Computed values

Li2TeO4 (P4122)
functional: r²SCAN
ε_elec from r2SCAN: 3.16

Tl2CdO2 (P-3m1)
functional: r²SCAN
ε_elec from r2SCAN: 7.85

B6O12SeZn4 (I-43m)
functional: r²SCAN
ε_elec from r2SCAN: 3.35

Hg2I8PdRb2 (C2/m)
functional: r²SCAN
ε_elec from r2SCAN: 4.83